BuPO3H2 adsorbed on amorphous HfO2 with 6.7 OH per nm², coverage 0.42 per nm², intact by r²SCAN+rVV10 (remark: not checked against measurements; one small patch, and a learned potential made the glass; at best metastable, as a reacted form is lower in r2SCAN+rVV10) => adsorption energy (negative if bound) -2.05 eV
acetylacetone (enol) adsorbed on Si(100)-(2×1), with one H on each dimer atom, coverage 0.85 per nm², intact by RPBE-D3//r²SCAN+rVV10 (remark: not checked against measurements; at best metastable, as a reacted form is lower in r2SCAN+rVV10) => adsorption energy (negative if bound) -0.28 eV
Mo(CO)6 adsorbed on TiN(111), with a full layer of NH in the places of the next N, coverage 1.08 per nm², intact by vdW-DF2 (remark: not checked against measurements; an idealized termination) => adsorption energy (negative if bound) -0.42 eV
tris(N,N'-diisopropylformamidinato)indium adsorbed on α-cristobalite SiO2(101) with 4.9 single silanols per nm², coverage 0.61 per nm², intact by RPBE-D3//r²SCAN+rVV10 (remark: the same calculation in r2SCAN+rVV10 missed its lab check) => adsorption energy (negative if bound) -1.01 eV
W(CO)6 adsorbed on bare α-Al2O3(0001), coverage 0.73 per nm², intact by HSE06-D3//r²SCAN+rVV10 (remark: not checked against measurements) => adsorption energy (negative if bound) -1.38 eV
InCl₃/β-Si₃N₄(0001) adsorption system with site densities of 6.0 per nm² for NH₂ and 6.0 per nm² for NH, coverage 0.67 per nm², intact by RPBE-D3//r²SCAN+rVV10 (remark: not checked against measurements; counts from the monomer, though the vapour can be largely dimers) => adsorption energy (negative if bound) -1.83 eV
CH₃OH adsorbed on ethylbenzene-precovered Ru(101̄5) (1.8 PhEt/nm²), 1.69 nm² cell, PhEt: ethylbenzene by RPBE//rev-vdW-DF2 (remark: the same calculation in rev-vdW-DF2 missed its lab check on clean surfaces) => adsorption energy E_ads (negative = bound) 0.11 eV
CH₃CH(CH₃)OH adsorbed on ethylbenzene-precovered Mo(110) (1.7 PhEt/nm²), 1.75 nm² cell, PhEt: ethylbenzene by optB88-vdW//rev-vdW-DF2 (remark: the same calculation in rev-vdW-DF2 missed its lab check on clean surfaces; the search may have missed a lower arrangement of the layer) => adsorption energy E_ads (negative = bound) -0.95 eV
NF₃ on clean Ti(0001), coverage 0.84 per nm², intact by r²SCAN+rVV10 (remark: this method missed its lab check; the slab's magnetism is unchecked; the slab's magnetism is probably much exaggerated; at best metastable, as a reacted form is lower in r2SCAN+rVV10) => adsorption energy (negative if bound) -0.30 eV
BMe3 adsorbed on hydroxylated anatase TiO2(001), with 4.7 terminal OH per nm², coverage 0.78 per nm², intact by r²SCAN+rVV10 (remark: not checked against measurements; the real surface's reconstruction is left out) => adsorption energy (negative if bound) -0.51 eV
HCl adsorbate on the Si termination of hexagonal MoSi₂(101̄1) by optB88-vdW//rev-vdW-DF2 (remark: the same calculation in rev-vdW-DF2 missed its lab check; some starts fell apart, so it may be short-lived) => adsorption energy E_ads (negative = bound) -0.29 eV
SiCl₄ adsorbate on non-crystalline InGaZnO₄ with an areal density of 6.9 OH groups per nm², coverage 0.86 per nm², intact by RPBE-D3//r²SCAN+rVV10 (remark: not checked against measurements; one small patch, and a learned potential made the glass; the surface is metastable, as it has a lower form; at best metastable, as a reacted form is lower in r2SCAN+rVV10) => adsorption energy (negative if bound) -0.68 eV